* Hf4H3 in R-3m, rhombohedral: r²SCAN, from the Fermi surface mean intraband plasma frequency 3.37 eV
* La6B2C3Br3 in P2/m, monoclinic: r²SCAN, from the Fermi surface mean intraband plasma frequency 2.19 eV
* Ca2Tl9N in P-3m1, trigonal: r²SCAN+rVV10, from the Fermi surface mean intraband plasma frequency 4.31 eV
* Lu3NiGa3Ge2 in P-62m, hexagonal: r²SCAN, from the Fermi surface mean intraband plasma frequency 3.69 eV